DFT results

Rb$_{2}$SrPb$_{2}$Se$_{4}$ (space group C2/m, no. 12)
functional: DFT-LDA
hole eff. mass (directional harmonic avg.): 0.955 mₑ

Ag$_{3}$Cd (space group Pm$\bar{3}$m, no. 221)
functional: r2SCAN meta-GGA
remark: without LO-TO splitting
highest-frequency Γ mode without LO–TO splitting: 152 cm⁻¹

ZrTiPt$_{2}$Si$_{2}$ (space group P$\bar{4}$m2, no. 115), (001) in-plane biaxial strain of -4.5%, no out-of-plane cell relaxation
functional: sX-LDA
theoretical bandgap energy: 1.30 eV

CdHOBr (space group P6$_{3}$mc, no. 186), (0001) in-plane biaxial strain of +4.5%, no out-of-plane cell relaxation
functional: DFT (PBEsol)
energy relative to the unstrained structure: 23.66 meV/atom
average in-plane stress (tensile positive): 4.751 GPa

pyrochlore indium disilicate
functional: MACE-MPA-0 (machine-learned potential)
lowest ω$_{opt}$(Γ) (< 0 if imaginary): 54.86 cm⁻¹

LiIrS$_{2}$ (space group P6$_{3}$/mmc, no. 194)
functional: v2-sregTM
CBM effective mass: 0.44 mₑ

SrNiF$_{6}$ (space group R$\bar{3}$, no. 148)
functional: DFT (PBEsol)
ρ$_{calc}$: 4.016 g/cm3
mean nearest-neighbor separation: 1.868 Å
⟨d⟩ from the Sr site to its 6 NNs: 2.466 Å

Sc3Se2S2 (space group C2/m), +3% biaxial strain in the (001) plane
functional: DFT (PBEsol)
mean atomic volume: 21.3 A^3/atom

ZrRuCoAl (space group F$\bar{4}$3m, no. 216)
functional: rev-vdW-DF2
N(E) within ~0.2 eV of E$_{F}$: 0.161 states/eV per atom
average electron speed at the Fermi level: 3.377 10⁵ m/s

Li$_{5}$BrI$_{4}$ (space group I4/mmm, no. 139)
functional: DFT-LDA
remark: doubtful: it includes the strain energy of another functional's geometry
enthalpy of formation: -1.55 eV per atom

Ti$_{3}$Zn (space group I4/mmm, no. 139)
functional: r2SCAN meta-GGA
ρ$_{calc}$: 5.400 g/cm3
mean nearest-neighbor separation: 2.776 Å
cell length a: 3.925 Å
lattice constant c: 8.341 Å
⟨d⟩ from the Zn site to its 12 NNs: 2.834 Å

V6MoW3 (space group Amm2)
functional: r2SCAN meta-GGA
N(E) within ~0.4 eV of E$_{F}$: 1.028 states/eV per atom
ω$_{max}$(Γ) of the simulation cell: 301.0 cm⁻¹
mixing energy relative to V$_{3}$W$_{2}$ and V$_{3}$Mo$_{2}$ in the I4/mmm structure: 1.155 meV/atom

stannite copper cadmium tin selenide (space group I$\bar{4}$2m, no. 121), biaxially strained by -3.6% in the (100) plane
functional: CHGNet 0.3.0 (machine-learned potential)
remark: without LO-TO splitting
highest-frequency Γ mode without LO–TO splitting: 167 cm⁻¹

FeO2 (space group P42nm), +1.6% uniaxial strain along [100], other dimensions held
functional: PBE0
net spin moment: 0.00 Bohr magnetons per atom

Ag$_{2}$InAlS$_{2}$Se$_{2}$ (space group C2, no. 5)
functional: DFT (PBEsol)
enthalpy of formation: -0.53 eV per atom

Y$_{3}$BiO$_{2}$S$_{4}$ (space group Cm, no. 8)
functional: DFT (PBEsol)
remark: doubtful: the cell and its end members may not have kept one structure
mixing energy relative to Bi$_{2}$OS$_{2}$ and Y$_{2}$OS$_{2}$ in the Ibam structure: 6.787 meV/atom

Zr2VMo2 (space group R-3m)
functional: SCAN+rVV10
enthalpy of formation: 0.09 eV per atom

Ca$_{4}$Co (space group Pm$\bar{3}$m, no. 221)
functional: SCAN+rVV10
mean atomic volume: 33.6 A^3/atom

MgZn$_{7}$O$_{8}$ (space group P3m1, no. 156), biaxially strained by -1.5% in the (0001) plane
functional: rigid-ion Morse (force field)
mean atomic volume: 11.6 A^3/atom

zincblende aluminum nitride, uniaxial [001] strain of +4.5%, laterally clamped
functional: G0W0+BSE
refractive index at 589 nm including excitonic effects: 2.206
expt.: unstrained AlN (wurtzite, P63mc): refractive index = 2.15 (300 K, infrared)

Mg$_{3}$GeO (space group Pm$\bar{3}$m, no. 221)
functional: r2SCAN0
mean atomic volume: 14.5 A^3/atom

NbAlW10 (space group P-1)
functional: PET-MAD-S 1.6 (machine-learned potential)
lowest ω$_{opt}$(Γ) (< 0 if imaginary): 123.0 cm⁻¹

Sc4Pb3Ge (space group Cm)
functional: DFT (PBEsol)
enthalpy of formation: -0.48 eV per atom

MgZnCdSnSe$_{4}$ (space group I$\bar{4}$, no. 82)
functional: TASK
hole eff. mass (directional harmonic avg.): 1.148 mₑ